DFT results

The C_O–N_O complex in alpha-alumina (charge +1, spin 1, about C1 symmetry, nucleus: C with 1 N at 1.37 Å and 3 Al at 2.02 to 2.14 Å, part of the defect and with the most spin) was studied in hybrid DFT (HSE06) (remark: the ground state is unsure), where its principal ¹³C hyperfine coupling constant of smallest magnitude equals -28.8 MHz, its ¹³C hyperfine principal value A2 (intermediate in magnitude) equals 43.5 MHz, its ¹³C hyperfine principal value Azz (largest in magnitude) equals 64.1 MHz and its core-polarization contribution to the ¹³C isotropic hyperfine coupling constant equals -61.2 MHz.

CN adsorbed on Hf/N-terminated HfN(100) was studied in rev-vdW-DF2 (remark: the program warned about an electronic state), where its Bader net charge Q_ads equals -0.87 e, its adsorption-induced work function change at a coverage of one adsorbate per 1.03 nm² equals 0.58 eV and its highest harmonic vibrational frequency of the adsorbate equals 1950 cm^-1.

a single W adatom on Ru(0001) with Ni in a quarter of its top layer was studied in DFT-PBEsol (remark: the same calculation in r2SCAN+rVV10 missed its lab check on metal adatoms; the added element's arrangement is assumed), where its atomic adsorption energy with respect to the isolated atom (negative means binding) equals -7.703 eV.

Within CCSD(T)//ωB97X-D3(BJ), the gas-phase dissociation Ir(O)H2 → Ir(O)H + H (remark: not checked against measurements; some of this molecule's thresholds have a large triples correction) is found to have a bond dissociation energy (BDE) at 0 K of 2.91 eV.

Within ωB97M-V//ωB97X-D3(BJ), the gas-phase dissociative ionization e⁻ + ZrCl4(NHMe2) → ZrCl3(NHMe2)⁺ + Cl + 2 e⁻ (remark: not checked against measurements) is found to have a thermochemical threshold at 0 K of 10.68 eV.

Within RPBE on r2SCAN geometries, a single interstitial Ir atom in a-Ni55W45 (relaxed from the largest voids, site-averaged) (remark: not checked against measurements; a learned potential made the glass) is found to have a formation energy with μ_Ir = E(bulk Ir) of -0.32 eV and a formation energy of the saddle-point configuration of the lowest-barrier hop, with μ_Ir = E(bulk Ir) of 1.67 eV.

an adlayer of CHC on Si-terminated C49-TiSi2(021) (axes a < c < b) (1.36 nm² cell) was studied in rev-vdW-DF2 (remark: the surface itself rearranges), where its WF at 15.5 per nm² equals 3.31 eV and its mean net charge per adsorbate from Bader analysis, coverage 15.5 per nm² equals -1.63 e.

cleavage of the BF(NH2)–NH2 bond in gas-phase BF(NH2)2 was studied in CCSD(T)//ωB97X-D3(BJ) (remark: not checked against measurements), where its bond dissociation energy (BDE) at 0 K equals 5.54 eV.

Within ωB97M-V//ωB97X-D3(BJ), the gas-phase dissociative ionization e⁻ + TiCl(OMe) → TiCl⁺ + OCH3 + 2 e⁻ (remark: not checked against measurements; unsure, as CCSD(T) disagrees) is found to have a thermochemical threshold at 0 K of 11.66 eV.

F trapped at a vacancy of Ni in NiAl (space group Pm-3m) (F next to 2 Al, including the vacancy's formation, F taken from HF with release of H2, removed Ni referred to the pure element) was studied in DFT (r2SCAN) (remark: not checked against measurements), where its solution energy E_sol excluding zero-point energy equals 2.05 eV and its ZPE-corrected solution energy equals 1.98 eV.

Within B2GP-PLYP-D3(BJ)//ωB97X-D3(BJ), gaseous Ta(NH2) (name: amidotantalum) (remark: not checked against measurements; spin-contaminated; not a one-electron transition, so may not be a spectrum's first strong band) is found to have an ionization energy without geometry relaxation of 6.92 eV.

TiRuSi (space group Ima2) (r2SCAN structure, axes c < a < b) was studied in r2SCAN + SOC + Boltzmann transport with a constant mean free path (remark: not checked against measurements), where its three-axis-averaged transverse orbital Δρ/ρ(0) at Bℓ = 100 T nm (ℓ the mean free path) equals 1.6 %, its three-axis-averaged transverse orbital Δρ/ρ(0) at Bℓ = 1000 T nm (ℓ the mean free path) equals 40 %, its longitudinal orbital magnetoresistance Δρ/ρ at Bℓ = 100 T nm, averaged over three axes equals 0.59 % and its longitudinal orbital magnetoresistance Δρ/ρ at Bℓ = 1000 T nm, averaged over three axes equals 13 %.